Formula	Space group	Case	Theory	Result
GaAl₄P₄As (010)	Cm, no. 8	7.9 Å thick film	PBE	mean distance to the nearest neighbour 2.360 Å; distance between the film's outermost nuclei 6.554 Å; shortest distance between two atoms 2.334 Å
Ga₂TeSe	P6₃mc, no. 186	sheet, layer number N = 1	r2SCAN+D3(BJ)	cleavage energy 0.26 J/m²